DFT results

[HSE06] O vacancy decorated with NH near the interface of amorphous SiO2 on amorphous InGaZnO4, 0.7 Å into the amorphous InGaZnO4 from interface 2 (remark: one site in one model; a metastable level; the glass itself may hold the carrier; the passivant doesn't stay bonded at the defect; this method missed its lab check): transition level above valence band of amorphous InGaZnO4 (+2/+1) = 1.84 eV
[r2SCAN+rVV10] Ge4SeS3 (P-1), Rh_Ge, an ordered alloy, on the 2i site with 2 S + 1 Se neighbours at a mean 2.48 Å: distance from the Rh atom to its nearest neighbour, S (charge -3) = 2.30 Å, displacement of the Rh atom from the lattice site (charge -3) = 1.02 Å